Compound & Symmetry & Functional & Result \\
\hline
monoclinic mercury(II) cyanamide & P21/c, No. 14 & r2SCAN+rVV10 & stiffness coefficient c11 102 GPa; stiffness coefficient c12 46.9 GPa; stiffness coefficient c13 32.7 GPa; stiffness coefficient c22 98.3 GPa; stiffness coefficient c23 31.8 GPa; stiffness coefficient c33 37.8 GPa \\
cubic barium cobalt uranium oxide (Ba2CoUO6) & Fm-3m, No. 225 & r2SCAN+U & stiffness coefficient c11 178 GPa; stiffness coefficient c12 93.6 GPa; stiffness coefficient c44 56.4 GPa \\
triclinic W6LiCCl18 & P1, No. 1 & r2SCAN+U & stiffness coefficient c24 0.8 GPa; stiffness coefficient c25 -0.1 GPa; stiffness coefficient c26 -0.3 GPa; stiffness coefficient c34 0.5 GPa; stiffness coefficient c35 -1.0 GPa; stiffness coefficient c36 -0.2 GPa \\
monoclinic Tm2OS2 & P21/c, No. 14 & r2SCAN meta-GGA & stiffness coefficient c44 56.6 GPa; stiffness coefficient c55 43.7 GPa; stiffness coefficient c66 64.2 GPa; stiffness coefficient c15 -13.8 GPa; stiffness coefficient c25 -1.8 GPa; stiffness coefficient c35 -8.3 GPa \\
triclinic C10H10N2O3 & P-1, No. 2 & r2SCAN+rVV10 & stiffness coefficient c45 1.8 GPa; stiffness coefficient c46 0.9 GPa; stiffness coefficient c56 2.1 GPa \\
hexagonal Ni6Ge2P & P-62m, No. 189 & r2SCAN meta-GGA & stiffness coefficient c11 300 GPa; stiffness coefficient c12 146 GPa; stiffness coefficient c13 172 GPa; stiffness coefficient c33 206 GPa; stiffness coefficient c44 89.5 GPa \\
orthorhombic MnSe2O5 & Pbcn, No. 60 & r2SCAN+U & stiffness coefficient c11 94.1 GPa; stiffness coefficient c12 38.9 GPa; stiffness coefficient c13 49.4 GPa; stiffness coefficient c22 107 GPa; stiffness coefficient c23 40.9 GPa; stiffness coefficient c33 72.5 GPa \\
ZrPdGe & Pnma & r2SCAN meta-GGA & stiffness coefficient c44 85.7 GPa; stiffness coefficient c55 82.3 GPa; stiffness coefficient c66 106 GPa \\